{"formula": "cadmium selenide/Hg0.3125Zn0.6875Te heterojunction, (001) orientation, at the in-plane lattice constant of GaSb", "xc": "HSE06 with spin–orbit coupling", "ΔEc (Hg0.3125Zn0.6875Te relative to CdSe) [eV]": 0.688, "ΔEv (CdSe relative to Hg0.3125Zn0.6875Te) [eV]": -0.961, "calculated bandgap of CdSe [eV]": 1.388, "calculated bandgap of Hg0.3125Zn0.6875Te [eV]": 1.115}
{"formula": "P63/mcm Y5Si3(10-10) on P42/nmc HfO2(100)", "xc": "r²SCAN+rVV10", "minimum interfacial distance [Å]": 2.22, "dipole potential step across the interface [eV]": 1.01}
{"formula": "a-Al2O3 covered by crystalline gold, with 4.5 interfacial O atoms per nm²", "xc": "r2SCAN", "remark": "a learned potential made the glass", "workfunction of the detached gate metal [eV]": 6.216, "work per unit area to separate the interface without relaxation [J/m2]": 1.945}
{"formula": "cubic magnesium indium sulfide (100) with a tetragonal iron platinum (001) overlayer", "xc": "r²SCAN+rVV10", "remark": "this method failed a lab check: work of separation", "work of separation per unit area [J/m2]": 2.13}
{"formula": "cubic Co2MnSi(110) with an orthorhombic scandium digermanide (010) overlayer", "xc": "r²SCAN+rVV10", "work of separation per unit area [J/m2]": 3.37, "minimum interfacial distance [Å]": 2.41, "contact potential difference (CPD) [eV]": 0.37}
{"formula": "Sn_Si at the Ti5Si3(0001)/Si(111) interface", "case": "0.65·10¹⁴ at./cm²", "xc": "r2SCAN", "remark": "another sort of site lies lower; an idealized interface; this method failed its lab check", "electron Schottky barrier height shift, doped minus undoped [eV]": -0.03}
{"formula": "tetragonal lead titanate (100) with a cubic titanium nickel tin (110) overlayer", "xc": "r²SCAN+rVV10", "work of separation per unit area [J/m2]": 1.70, "minimum interfacial distance [Å]": 1.94, "dipole potential step across the interface [eV]": 0.80}
{"formula": "Pd2Ge/H-terminated diamond(100)", "xc": "r²SCAN with HSE06 band edges", "remark": "this method failed its lab check", "electron injection barrier [eV]": 4.92, "hole injection barrier [eV]": 0.38}